Computed values

* Ta<sub>15</sub>Sc<sub>2</sub>Nb<sub>13</sub>C<sub>15</sub> (space group Cm), close pair: hybrid DFT (HSE06) density of electronic states g(E) within roughly 0.4 eV on either side of the Fermi level 0.302 states/eV per atom
* CuAl<sub>7</sub> (space group Fm-3m), Ag<sub>Cu</sub> defect, 25% Ag: DFT (LDA) (remark: doubtful: the k-mesh, or the interpolation on it, may be too coarse) density of electronic states g(E) within roughly 0.4 eV on either side of the Fermi level 0.357 states/eV per atom
* MoSi2-type Ti<sub>2</sub>Pd, Sr<sub>Ti</sub> defect, 1 in 18: r2SCAN+SOC density of electronic states g(E) within roughly 0.4 eV on either side of the Fermi level 0.791 states/eV per atom
* La<sub>10</sub>In<sub>3</sub>Sb<sub>3</sub> (space group P-62m), neutral In<sub>i</sub> defect, 32-atom cell: hybrid DFT (HSE06) density of electronic states g(E) within roughly 0.4 eV on either side of the Fermi level 0.763 states/eV per atom
* L12-ordered CoPt<sub>3</sub>, Zn<sub>Co</sub> defect, 1 in 8: HSE12s density of electronic states g(E) within roughly 0.4 eV on either side of the Fermi level 0.534 states/eV per atom, spin polarization P close to the Fermi level -1.58 %, maximum atom-resolved spin moment 2.656 μ_B
* hexagonal Laves phase MgIr<sub>2</sub>, neutral V<sub>Ir</sub> defect (12-fold site), 36-atom cell: hybrid DFT (HSE06) density of electronic states g(E) within roughly 0.4 eV on either side of the Fermi level 0.499 states/eV per atom
* Y6Ag4AlGa (space group C2/m): HISS density of electronic states g(E) within roughly 0.4 eV on either side of the Fermi level 0.550 states/eV per atom, ΔH<sub>mix</sub> relative to Y<sub>3</sub>Ag<sub>2</sub>Al (P-3m1) and Y<sub>3</sub>Ag<sub>2</sub>Ga (P-3m1) -0.139 meV per atom
* PdAl2 (space group Fm-3m), Ca substituting for Pd, 12.5% Ca: MGGAC density of electronic states g(E) within roughly 0.4 eV on either side of the Fermi level 0.309 states/eV per atom
* Ta<sub>5</sub>Si<sub>3</sub> (space group Fmmm), Au<sub>Ta</sub> defect (site 1 of 3), 1 in 20: optPBE-vdW density of electronic states g(E) within roughly 0.4 eV on either side of the Fermi level 0.407 states/eV per atom
* Zr<sub>4</sub>IrGa (space group I422), neutral V<sub>Ga</sub> defect, 24-atom cell: rev-vdW-DF2 density of electronic states g(E) within roughly 0.4 eV on either side of the Fermi level 1.128 states/eV per atom
* Cr<sub>3</sub>N<sub>2</sub> (space group C2/m), O<sub>N</sub> defect (site 2 of 3), 1 in 18: MS0 density of electronic states g(E) within roughly 0.4 eV on either side of the Fermi level 0.714 states/eV per atom
* Ru<sub>2</sub>Ni<sub>2</sub>Cu<sub>3</sub> (space group R3m), Ag<sub>Ru</sub> defect (next to 6 Cu and 6 Ru), 25% Ag: WC density of electronic states g(E) within roughly 0.4 eV on either side of the Fermi level 0.963 states/eV per atom
* infinite-layer CaCuO<sub>2</sub>, Rh<sub>Cu</sub> defect, 1 in 8: vdW-DF-C09 density of electronic states g(E) within roughly 0.4 eV on either side of the Fermi level 0.316 states/eV per atom, spin polarization P close to the Fermi level -27.20 %, total spin moment per cell 1.837 μ_B, maximum atom-resolved spin moment 0.858 μ_B
* Ru<sub>4</sub>Pt<sub>3</sub> (space group I4/mmm), neutral Ru<sub>Pt</sub> defect (next to 8 Pt and 4 Ru), 35-atom cell: BEEF-vdW density of electronic states g(E) within roughly 0.4 eV on either side of the Fermi level 0.971 states/eV per atom
* Hf2Rh (space group Fd-3m): optB88-vdW density of electronic states g(E) within roughly 0.4 eV on either side of the Fermi level 0.927 states/eV per atom
* AlB2-type MgB<sub>2</sub>, Bi<sub>Mg</sub> defect, 4.17% Bi: DFT-PBEsol density of electronic states g(E) within roughly 0.4 eV on either side of the Fermi level 0.226 states/eV per atom
* delta-Al<sub>3</sub>Ni<sub>2</sub>, Pb<sub>Al</sub> defect (11-fold site), 1 in 18: hybrid DFT (HSE06) density of electronic states g(E) within roughly 0.4 eV on either side of the Fermi level 0.213 states/eV per atom
* LuPtAs (space group P6<sub>3</sub>/mmc): r2SCAN+rVV10 density of electronic states g(E) within roughly 0.4 eV on either side of the Fermi level 0.230 states/eV per atom
* 1T-TiTe2 (space group P-3m1): vdW-DF3-opt2 density of electronic states g(E) within roughly 0.4 eV on either side of the Fermi level 0.533 states/eV per atom
* LaAl<sub>4</sub> (space group I4/mmm): DFT-PBEsol density of electronic states g(E) within roughly 0.4 eV on either side of the Fermi level 0.493 states/eV per atom
* CaMg<sub>8</sub> (space group I4/mmm): r2SCAN+D3(BJ) density of electronic states g(E) within roughly 0.4 eV on either side of the Fermi level 0.445 states/eV per atom
* Ti<sub>10</sub>Al<sub>3</sub>Sb<sub>3</sub> (space group P-62m): DFT-PBEsol density of electronic states g(E) within roughly 0.4 eV on either side of the Fermi level 0.874 states/eV per atom
* TiIrRhIn (space group I-4m2): hybrid DFT (HSE06) density of electronic states g(E) within roughly 0.4 eV on either side of the Fermi level 0.222 states/eV per atom
* LaPd4ZnAl2 (space group R-3m): DFT-PBEsol density of electronic states g(E) within roughly 0.4 eV on either side of the Fermi level 0.464 states/eV per atom
* Rh<sub>2</sub>CoAl<sub>4</sub> (space group P4/mmm): MS2 density of electronic states g(E) within roughly 0.4 eV on either side of the Fermi level 0.420 states/eV per atom
* InSn3Te4 (space group P4/mmm): DFT-PBEsol density of electronic states g(E) within roughly 0.4 eV on either side of the Fermi level 0.273 states/eV per atom
* δ-FeAl<sub>3</sub>Si<sub>2</sub> (space group Pbcn), Mn<sub>Fe</sub> defect, 1 in 4: MS-B86bl density of electronic states g(E) within roughly 0.4 eV on either side of the Fermi level 0.293 states/eV per atom
* Ca<sub>2</sub>RhIr<sub>3</sub>Sn<sub>4</sub> (space group P-4m2), neutral V<sub>Sn</sub> defect (site 2 of 3), 30-atom cell: DFT (r2SCAN) density of electronic states g(E) within roughly 0.4 eV on either side of the Fermi level 0.455 states/eV per atom
* Co<sub>5</sub>Ni<sub>4</sub>Cu<sub>3</sub> (space group Cm): BEEF-vdW density of electronic states g(E) within roughly 0.4 eV on either side of the Fermi level 1.027 states/eV per atom, spin polarization P close to the Fermi level -67.33 %, maximum atom-resolved spin moment 1.661 μ_B
* WCr<sub>4</sub>Ga (space group F-43m), Sb<sub>Cr</sub> defect, 1 in 16: hybrid DFT (HSE06) density of electronic states g(E) within roughly 0.4 eV on either side of the Fermi level 0.383 states/eV per atom
* In<sub>3</sub>BiS<sub>2</sub>SeTe<sub>3</sub> (space group Imm2): DFT-PBEsol density of electronic states g(E) within roughly 0.4 eV on either side of the Fermi level 0.425 states/eV per atom
* Y<sub>8</sub>Ge<sub>5</sub>S (space group I-4), neutral V<sub>Y</sub> defect (3-fold site), 28-atom cell: DFT-PBEsol density of electronic states g(E) within roughly 0.4 eV on either side of the Fermi level 0.491 states/eV per atom